First-principles data

## rock salt Al0.67Sc0.33N with As on 8.33% of the anion sites, stress-free, one quasi-random Al32Sc16N44As4 cell
DFT-LDA results
remark: the same calculation in r2SCAN+rVV10 missed its lab check
relative energy (wurtzite phase = 0): 144.7 meV per formula unit

## shorted thin-film capacitor of wurtzite-structured Ga0.67Sc0.33N(0001) with Ru-terminated RuAl(001) as top and bottom electrodes, 8 cation planes thick, ordered alloy with zigzag chains of the rarer cation, CsCl-type RuAl strained to fit the film, single domain, at the interface that the polarization points toward
r2SCAN+rVV10 results
remark: not checked against measurements; an interface reacted
area-normalised count of contacts from film scandium to electrode aluminum: 1.2 per nm²
d_min(Sc_film–Al_electrode): 3.38 angstrom
mean contact distance d(Sc_film–Al_electrode): 3.38 angstrom